DFT results

compound  case  theory  remark  log10 rate ratio for precursor uptake on nitrided Si versus SiO$_2$ (nitrided Si over SiO$_2$) at 150 °C  log10 rate ratio for precursor uptake on nitrided Si versus SiO$_2$ (nitrided Si over SiO$_2$) at 250 °C  log10 rate ratio for precursor uptake on nitrided Si versus SiO$_2$ (nitrided Si over SiO$_2$) at 350 °C
Si(100)-(2×1), with one NH2 and one H on each dimer, and every NH2 on the same side of the row versus amorphous SiO2 with 4.1 OH per nm²  initial uptake of (cyclopentadienyl)tris(dimethylamido)hafnium with no inhibitor, precursor at 10 Pa  transition-state theory on r2SCAN+rVV10 (no better than guessing on published processes)  this method missed its lab check on sticking probabilities; first steps on ideal surfaces, not a film's selectivity; one patch of a glass that a learned potential made; the slab has a lower form; this approach missed its lab check on selectivity  -6.3  -6.8  -7.1